At the DFT-HSE06 level, a neutral vacant barium site ($\mathrm{Va_{Ba}}$) in BaZrIr [P4/nmm] (24-atom supercell, referenced to the pure elements) (remark: doubtful: it includes the strain energy of another functional's geometry) shows a formation energy E$_{f}$ of 1.4 eV.

According to r2SCAN+rVV10, a neutral vacant indium site ($\mathrm{Va_{In}}$) (site 1 of 3) in InAlPSb [Pmm2] (24-atom supercell, referenced to the pure elements) (remark: doubtful: it includes the strain energy of another functional's geometry) has a formation energy E$_{f}$ of 1.7 eV.

At the DFT-HSE06 level, a neutral vacant yttrium site ($\mathrm{Va_{Y}}$) in Y$_{2}$Rh$_{3}$Au [R$\bar{3}$m] (24-atom supercell, referenced to the pure elements) (remark: doubtful: it includes the strain energy of another functional's geometry) shows a formation energy E$_{f}$ of 2.0 eV.

According to SCAN+rVV10, a neutral O interstitial in InAlSe2 [R3m] (28-atom cell, from the pure elements) (remark: doubtful: it includes the strain energy of another functional's geometry) has a formation energy E$_{f}$ of -3.0 eV.

At the DFT-PBEsol level, a neutral vacant sodium site ($\mathrm{Va_{Na}}$) in CsNa$_{2}$Bi [Pmmn] (32-atom supercell, referenced to the pure elements) shows a formation energy E$_{f}$ of 1.1 eV.

At the AM05 level, a neutral vacant indium site ($\mathrm{Va_{In}}$) (site 1 of 2) in RbYIn$_{2}$Cl$_{6}$ [R3] (30-atom supercell, referenced to the pure elements) (remark: doubtful: it includes the strain energy of another functional's geometry) shows a formation energy E$_{f}$ of 1.4 eV.

At the r2SCAN+SOC level, a neutral vacant titanium site ($\mathrm{Va_{Ti}}$) (site 3 of 4) in Hf$_{2}$Ti$_{6}$C$_{5}$ [Cm] (26-atom supercell, referenced to the pure elements) (remark: doubtful: it includes the strain energy of another functional's geometry) shows a formation energy E$_{f}$ of 6.0 eV.

According to DFT (LDA), neutral germanium on the tellurium site ($\mathrm{Ge_{Te}}$) (site 4 of 4) in Ge$_{7}$SSe$_{2}$Te$_{4}$ [Cm] (42-atom supercell, referenced to the pure elements) (remark: doubtful: it includes the strain energy of another functional's geometry) has a formation energy E$_{f}$ of 1.7 eV.